DFT results

| compound | symmetry | theory | remark | heat of formation [eV atom⁻¹] | observed |
|---|---|---|---|---|---|
| monoclinic Bi2Sb2Se3Te3 | Cm | vdW-DF-C09 | doubtful: it includes the strain energy of another functional's geometry | -0.24 | - |
| beta-Ga2O3 | - | WC | - | -2.00 | formation enthalpy = -1080 kJ/mol (298 K) |
| cubic Ag4Sc3Mg | Im-3m | PET-MAD-S 1.6 (machine-learned potential) | - | -0.22 | - |
| rhombohedral PtTe | R-3m | PET-MAD-S 1.6 (machine-learned potential) | - | -0.39 | - |